DFT results

| Crystal | Symmetry | System | Theory | Remark | Result |
|---|---|---|---|---|---|
| CSi | F-43m | Te_Si at the (111) intrinsic stacking fault, charge 0 | PBEsol on rescaled r2SCAN geometries (VASP) | not checked against measurements; the charge may not stay on the guest; a lower structure may be missing | ΔE_seg (site adjacent to the fault plane, nearest position, negative = segregation favored) 0.674 eV; minimum segregation energy among sites near the fault, negative if attractive 0.300 eV |
| Ru | P63/mmc | Ti solute atom at an Ru lattice site, coherent TB on (10-12), | PBEsol on r2SCAN geometries | not checked against measurements | segregation energy at the smaller site in the fault plane (negative = bound) -0.199 eV; minimum segregation energy among sites near the fault, negative if attractive -0.412 eV |